DFT results

At the r²SCAN+rVV10 level, tetragonal MgCuSb [I-4c2] shows a net magnetic moment of 0.00 μB/atom.

At the r²SCAN+rVV10 level, CuInHfSe3 [Cmcm] shows a net magnetic moment of 0.00 μB/atom.

According to rev-vdW-DF2, hexagonal Pd$_2$Te$_3$ [P6$_3$/mmc] has a net magnetic moment of 0.00 μB/atom.

According to r²SCAN+rVV10, trigonal HgGa$_2$Si$_6$Se$_2$ [P-3m1] has a net magnetic moment of 0.00 μB/atom.

According to r²SCAN+rVV10, orthorhombic K$_2$MgHgCdTe$_4$ [I222] has a net magnetic moment of 0.00 μB/atom.

According to PBE0, CaB$_2$O$_4$(I) has a net magnetic moment of 0.00 μB/atom.

At the r2SCAN level, Ti9O2N4 [P-3c1] shows a net magnetic moment of 0.00 μB/atom.

According to PBEsol, tetragonal Pd$_4$CuH$_4$ [I4/m] has a net magnetic moment of 0.00 μB/atom.

According to r2SCAN, Y4Co3Ga16 [P4/mmm] has a net magnetic moment of 0.00 μB/atom.

According to PBEsol, tetragonal Ru$_4$Pd$_2$Ag$_7$Zn$_2$Ge$_3$ [P4/mmm] has a net magnetic moment of 0.00 μB/atom.

At the rev-vdW-DF2 level, trigonal HfMoTe$_2$SeS [P-3m1] shows a net magnetic moment of 0.00 μB/atom.

At the r²SCAN+rVV10 level, orthorhombic KTb$_2$AgSe$_4$ [Cmcm] (remark: 4f moments left out) shows a net magnetic moment of 0.00 μB/atom.

At the r2SCAN level, Ni2Co3O9 [P-1] shows a net magnetic moment of 0.07 μB/atom.

According to r²SCAN+U, Tl2V3O7 [C2/m] has a net magnetic moment of 0.00 μB/atom.

At the HSE06 level, Sr2AlNbO6 [Fm-3m] shows a net magnetic moment of 0.00 μB/atom.

At the r2SCAN level, Ti2O2N [C2/m] shows a net magnetic moment of 0.00 μB/atom.

At the HSE06 level, trigonal AgAlP$_2$Se$_6$ [P-31c] shows a net magnetic moment of 0.00 μB/atom.

At the r²SCANh level, YTiTaO6 [P3] shows a net magnetic moment of 0.00 μB/atom.

At the HSEsol level, orthorhombic InGaO$_2$ [Ima2] shows a net magnetic moment of 0.00 μB/atom.

At the r²SCAN+rVV10 level, tetragonal Zn$_4$Sb$_3$Te [I-42m] shows a net magnetic moment of 0.00 μB/atom.

According to r2SCAN, orthorhombic WIrB$_4$ [Pmma] has a net magnetic moment of 0.00 μB/atom.

According to r2SCAN, tetragonal Pt$_2$Au$_4$Zn [I4/mmm] has a net magnetic moment of 0.00 μB/atom.

At the r2SCAN level, KNaMgBr2Cl2 [Pnma] shows a net magnetic moment of 0.00 μB/atom.

At the r2SCAN level, monoclinic Hf$_4$Ni$_4$Ga$_2$SbAs [Pm] shows a net magnetic moment of 0.00 μB/atom.